First-principles data

Q: What does RPA+ on r²SCAN's orbitals give for S migration by the interstitial mechanism in Ga2O3 (β-phase, charge 0) (remark: this method missed its lab check)?
A: The E_m along [0 1 0] is 0.36 eV.

Task: estimate the RPA+ on HSE06's orbitals result for N hopping between interstitial positions in bulk 2H-WS2 (q = 0, unpaired electrons: 1) (remark: The program warned of gap_may_close and lost_moment; this method missed its lab check).
Answer: migration energy within the (0 0 1) plane 2.89 eV